Compound; Space group; Method; Result
Sn2TeO6; P-31m; r2SCAN+D3(BJ); "hole effective mass m_h* harmonically averaged over directions 3.114 mₑ; VRH shear modulus G 35.71 GPa; modulus of elasticity (Hill average) 90.40 GPa; elastic stiffness coefficient c11 288.9 GPa; elastic stiffness coefficient c12 87.35 GPa"
Zn3MgTeSe3; Cm; DFT-r2SCAN; computed lowest direct bandgap 1.522 eV
Zn4Pb3S7; Cm; PBE0; computed band gap 2.5 eV
CsGeF3; R3c; HSE06@PBE; computed lowest direct bandgap 5.436 eV